Computed values

| crystal | space group | system | functional | remark | result | measured |
|---|---|---|---|---|---|---|
| LiRu₂Si | Fm3̄m | - | MACE-MPA-0 (machine-learned potential) | - | formation energy -0.4 eV/atom | - |
| Be3ZnS3Se | P3m1 | - | SevenNet-0+D3(BJ) (machine-learned potential) | without LO-TO splitting | highest optical phonon frequency at Γ 630 cm^-1 | - |
| Ir₅Co | P4/mmm | - | r2SCAN meta-GGA | - | near-Fermi-level density of states (DOS, window half-width ≈ 0.4 eV) 0.980 states/eV per atom; spin polarization around the Fermi energy -7.35 %; highest Γ-point phonon frequency of the simulation cell 242.6 cm^-1; largest atomic spin magnetic moment 1.878 μB | - |
| LuPtP | P6̄m2 | - | HSE06 hybrid DFT | - | calculated band gap 0.0 eV | - |
| AlInO₂Cl₂ | Pmm2 | - | r2SCAN+D3(BJ) | - | calculated band gap 3.9 eV | - |
| Y₆Sb₃Te₂Se | C2/m | - | r2SCAN meta-GGA | - | atomic volume 29 Å³/atom | - |
| NiSi2 | Fm-3m | +4.5% shear strain between [110] and [001] | mBEEF | - | calculated band gap 0.0 eV | - |
| Sr₂CaInN₃ | P4/mmm | - | HSE06 hybrid DFT | - | calculated band gap 0.0 eV | - |
| Ba₃SSe₂ | P3̄m1 | - | r2SCAN meta-GGA | without LO-TO splitting | highest optical phonon frequency at Γ 208 cm^-1 | - |
| moissanite-6H (SiC) | - | biaxially strained by -1% in the (101̄0) plane | DFT (PBEsol) | - | calculated smallest direct gap 2.990 eV | unstrained SiC (3C, F-43m): smallest direct gap = 6.0 eV (298 K) |
| LiScBr4 | P2/m | - | HSE06+D3 | - | atomic volume 28 Å³/atom | - |
| HfZrMoAu | F-43m | - | r2SCAN+rVV10 | - | formation energy -0.3 eV/atom | - |